When a single interstitial Ca atom in a-Ga₂O₃ (charge +2, mean over cells' lowest sites) is calculated with DFT-r2SCAN (remark: this method missed its lab check; a learned potential made the glass), the shortest Ca–X distance (X = any atom) is 2.23 Å.